* melt-quenched amorphous InGaZnO4 (quench rate 3 K/ps), In atom (neighbours O at 2.06, 2.11, 2.21, 2.30, 2.33 and 2.34 Å; nearest metal Ga at 3.10 Å; 2.89 Å from the defect) at interstitial H (charge 0; as H on metal; nearest metals Zn at 1.7 Å, Ga at 2.1 Å, Ga at 2.6 Å, In at 2.9 Å and In at 3.3 Å): HSE06 on r2SCAN geometries (remark: a learned potential made the glass; the structure isn't a minimum in HSE06; this method's Ga and In couplings were 30 to 70% too small in two measured radicals; the isotropic part lacks core polarization; this form is never the stable one in HSE06) isotropic hyperfine constant A_iso of ¹¹⁵In -50.8 MHz, ¹¹⁵In hyperfine coupling tensor principal component (smallest in magnitude) -49.8 MHz, ¹¹⁵In A-tensor principal value (middle by absolute value) -50.5 MHz, A_max(¹¹⁵In) (hyperfine principal value of largest magnitude) -52.0 MHz